[PBE] tetragonal La2NiAlO6 [P4/mmm, No. 123]: density of states within about 0.2 eV of the Fermi energy = 0.193 states/eV per atom
[vdW-DF-cx] orthorhombic Mn2FeNi3 [Pmmm, No. 47], -2% [100] uniaxial strain: density of states within about 0.2 eV of the Fermi energy = 1.254 states/eV per atom, spin polarisation of the electronic states near the Fermi level = 23.66 %, max. atomic spin moment ms = 2.337 Bohr magnetons
[PBE] monoclinic MnCrB7C [Pm, No. 6]: density of states within about 0.2 eV of the Fermi energy = 0.277 states/eV per atom, spin polarisation of the electronic states near the Fermi level = -0.44 %, max. atomic spin moment ms = 0.513 Bohr magnetons
[PBE] Zr2CrB2 [P4/mbm], on the lattice of Nb2CrB2: density of states within about 0.2 eV of the Fermi energy = 0.635 states/eV per atom, spin polarisation of the electronic states near the Fermi level = -11.00 %, max. atomic spin moment ms = 0.310 Bohr magnetons
[PBE] cubic La3InB [Pm-3m, No. 221], constrained to the La3InC lattice: density of states within about 0.2 eV of the Fermi energy = 0.961 states/eV per atom, Hill shear modulus = 24.98 GPa, E_VRH = 64.87 GPa, elastic tensor component C11 = 86.29 GPa, elastic tensor component C12 = 37.26 GPa, elastic tensor component C44 = 25.30 GPa
[LDA] orthorhombic TaMo [Cmmm, No. 65], constrained to the WMo lattice: density of states within about 0.2 eV of the Fermi energy = 0.628 states/eV per atom, mean Fermi speed = 7.380 10⁵ m/s
[SCAN] orthorhombic Ni2InBi [Immm, No. 71]: density of states within about 0.2 eV of the Fermi energy = 0.612 states/eV per atom, mean Fermi speed = 5.149 10⁵ m/s
[PBE] WReS4, isolated sheet: density of states within about 0.2 eV of the Fermi energy = 0.463 states/eV per atom
[PBE] tetragonal Bi2FeAlO6 [P4/mmm, No. 123]: density of states within about 0.2 eV of the Fermi energy = 0.375 states/eV per atom, spin polarisation of the electronic states near the Fermi level = -77.07 %, max. atomic spin moment ms = 1.153 Bohr magnetons
[LDA (VWN)] cubic AgCuCoSn [F-43m, No. 216]: density of states within about 0.2 eV of the Fermi energy = 0.740 states/eV per atom, mean Fermi speed = 4.544 10⁵ m/s, max. atomic spin moment ms = 0.000 Bohr magnetons
[r²SCAN+rVV10] TiMoCoAl [Pmmm], +1.5% biaxial strain in the (010) plane: density of states within about 0.2 eV of the Fermi energy = 1.059 states/eV per atom, mean Fermi speed = 3.109 10⁵ m/s, strain energy Es = 5.594 meV/atom, mean in-plane stress (negative in compression) = 4.372 GPa
[PBE+D2] tetragonal CdSn3Se4 [P4mm, No. 99] (remark: doubtful): density of states within about 0.2 eV of the Fermi energy = 0.229 states/eV per atom
[r2SCAN] osbornite (TiN), +0.5% [110] uniaxial strain: density of states within about 0.2 eV of the Fermi energy = 0.415 states/eV per atom, mean Fermi speed = 7.169 10⁵ m/s, strain energy Es = 0.302 meV/atom, uniaxial tensile stress (negative in compression) = 2.303 GPa
[AM05] trigonal HfNbCrN3 [P3m1, No. 156], -1% [0001] uniaxial strain: density of states within about 0.2 eV of the Fermi energy = 0.371 states/eV per atom, spin polarisation of the electronic states near the Fermi level = -7.14 %, max. atomic spin moment ms = 2.134 Bohr magnetons
[LDA] monoclinic VSnS4 [P2/m, No. 10], +0.8% [001] uniaxial strain: density of states within about 0.2 eV of the Fermi energy = 0.461 states/eV per atom, spin polarisation of the electronic states near the Fermi level = 33.51 %, max. atomic spin moment ms = 0.710 Bohr magnetons, strain energy Es = 0.559 meV/atom, uniaxial tensile stress (negative in compression) = 1.096 GPa
[revPBE] Ni2Ga [P63/mmc] (remark: doubtful): density of states within about 0.2 eV of the Fermi energy = 0.522 states/eV per atom
[PBEsol] orthorhombic ordered In0.5Ga0.5Se0.25Te0.75 [Pmm2, No. 25], shear strain of +1.5% between the [001] and [100] directions: density of states within about 0.2 eV of the Fermi energy = 0.402 states/eV per atom, strain energy Es = 0.542 meV/atom, τ_shear = 0.498 GPa
[WC] Ti2TaC2N [I4mm]: density of states within about 0.2 eV of the Fermi energy = 0.338 states/eV per atom
[WC] tetragonal HfNbO4 [P-4m2, No. 115], -3% [100] uniaxial strain: density of states within about 0.2 eV of the Fermi energy = 0.657 states/eV per atom
[PBEsol] orthorhombic SrFe2O3 [Cmmm, No. 65]: density of states within about 0.2 eV of the Fermi energy = 0.756 states/eV per atom, spin polarisation of the electronic states near the Fermi level = -64.80 %
[RPBE] HfTaNbN3 [Imm2], at 16 GPa: density of states within about 0.2 eV of the Fermi energy = 0.327 states/eV per atom
[revPBE] cubic Fe2CoNi [Fm-3m, No. 225], at a pressure of 3 GPa: density of states within about 0.2 eV of the Fermi energy = 1.436 states/eV per atom, mean Fermi speed = 2.045 10⁵ m/s, spin polarisation of the electronic states near the Fermi level = -80.32 %, max. atomic spin moment ms = 2.740 Bohr magnetons
[PBE+D3(BJ)] rhombohedral InAuSb2 [R3m, No. 160]: density of states within about 0.2 eV of the Fermi energy = 0.630 states/eV per atom, mean Fermi speed = 6.018 10⁵ m/s, elastic tensor component C11 = 58.65 GPa, elastic tensor component C12 = 49.71 GPa, elastic tensor component C13 = 47.76 GPa, elastic tensor component C33 = 56.25 GPa
[PBEsol] tetragonal ordered Nb0.5Ta0.5 [P4/mmm, No. 123]: density of states within about 0.2 eV of the Fermi energy = 1.184 states/eV per atom